Simulation summary

At the harmonic transition-state theory on optB88-vdW//rev-vdW-DF2 level, MoO2Cl2* → MoOCl2* + O* on Mo(321) already carrying 5.4 × 10¹⁴ Al adatoms/cm² (1.11 nm² cell) (remark: the same calculation in rev-vdW-DF2 missed its lab check on clean surfaces' barriers; it may split as it lands; may be too fast, as any rise to the separated fragments isn't counted) shows a log10 k_fwd (s⁻¹) at 200 °C of 8.8, a log10 k_fwd (s⁻¹) at 300 °C of 9.6 and a log10 k_fwd (s⁻¹) at 400 °C of 10.1.
At the PBEsol ΔSCF on r2SCAN+rVV10 geometries level, a Ru atom (bonded to 8 C, and to Cu of the surface) of intact adsorbed RuCpEt(CO)2 on bare Cu(111) slab (coverage 1.14 per nm²) (remark: not checked against measurements; less sure for a transition metal in a compound) shows a core-level Ru 3d5/2 binding-energy shift (relative to Ru bonded to 8 C in gaseous RuCpEt(CO)2, after adding the adsorbate-free surface's work function) of -1.53 eV.